Calculated properties

[GGA-PBEsol] MgLa2Co2 [C2/m] (remark: doubtful: it relaxed to a cell whose proportions differ from the given one's by over 8%): density of states within about 0.2 eV of the Fermi level = 0.795 states/eV per atom
[r2SCAN+SOC] TaNb4CN4 [I4mm] (remark: doubtful: it includes the strain energy of another functional's geometry): formation energy = -1.04 eV per atom
[r²SCAN] SrMg2PtGe (100) [I4mm], film thickness 4.4 Å: work function = 2.56 eV
[r²SCAN] L12 Cu3Zn, copper-site gold, 1 in every 24 substituted: lattice constant a = 3.653 Å, mean distance from the doped site to its 12 nearest neighbours = 2.644 Å, change in volume per atom = 1.821 %
[GGA-PBEsol] indium orthophosphate [I41/amd], neutral vacant indium site, 36-atom supercell, referenced to the pure elements: formation energy = 9.24 eV
[HSE] Zr4Co7Ge6 [Im-3m], Pb substituting for Ge, 1 in 12: substitution energy = 2.27 eV
[GGA-PBEsol] In2AlSb3 [Cmc21], aluminum-site germanium, 1 in every 4 substituted: substitution energy = 0.21 eV
[SevenNet-l3i5 (machine-learned potential)] Mg6PtAg2 [P-3m1]: elastic constant C44 = 6.63 GPa, Poisson's ratio (Hill average) = 0.425, longitudinal speed of sound in a polycrystal = 3.562 km/s, transverse speed of sound in a polycrystal = 1.287 km/s, elastic Debye temperature = 162.6 K